We ran RPBE on 5-atom niobium cluster on the (111) surface of aluminum (lowest form found, unreacted with the surface) (remark: the same calculation in r2SCAN+rVV10 missed its lab check; rests on an intact structure that is metastable against reacting with the surface) and found that its energy gain per atom on clustering of isolated adatoms (positive if clustering is favorable) is 1.46 eV, its energy to remove one atom from the cluster as an isolated adatom is 1.69 eV, its energy per atom above the bulk-metal reference is 1.33 eV and its E_bind per atom, free-atom reference (positive = stable) is 5.05 eV.